Simulation summary

## Rb2CuBr3Cl (Amm2)
DFT-PBEsol results
remark: not the ground state
Debye temperature from elastic wave velocities: 139.4 K

## Sr4PtPd (C2/m)
DFT-PBEsol results
Debye temperature from elastic wave velocities: 123.9 K

## YScV2O8 (I-4)
PET-OMat-S (machine-learned potential) results
Debye temperature from elastic wave velocities: 509.1 K

## SrCaSn2Te2S2 (P2/m)
PET-OMat-S (machine-learned potential) results
Debye temperature from elastic wave velocities: 241.9 K

## BaCa2O3 (Immm)
Hartree-Fock+SOC results
Debye temperature from elastic wave velocities: 461.1 K

## InSiO3 (P-31m)
DFT-PBEsol results
Debye temperature from elastic wave velocities: 477.4 K

## Na4Au2PSb (Amm2)
DFT-PBEsol results
Debye temperature from elastic wave velocities: 194.6 K

## MoP2 (C2/m)
DFT (r2SCAN) results
Debye temperature from elastic wave velocities: 617.6 K

## KTlBa2Br6 (R3)
DFT-PBEsol results
Debye temperature from elastic wave velocities: 95.88 K

## In4NP2As (Pm)
GFN1-xTB (tight binding) results
Debye temperature from elastic wave velocities: 231.8 K

## LaGa6AlN8 (P-42m)
DFT-PBEsol results
Debye temperature from elastic wave velocities: 467.2 K

## Ir3Zn (I4/mmm)
DFT-PBEsol results
Debye temperature from elastic wave velocities: 373.0 K

## Mg2Cd3Se3Te2 (R3m)
DFT-PBEsol results
Debye temperature from elastic wave velocities: 183.9 K

## KGaSiS4 (I-4)
vdW-DF2 results
Debye temperature from elastic wave velocities: 277.9 K

## TiRh5 (Cmmm)
hybrid DFT (HSE06) results
Debye temperature from elastic wave velocities: 498.5 K

## Na2MoO2S2 (C2/c)
HSE12s results
Debye temperature from elastic wave velocities: 233.5 K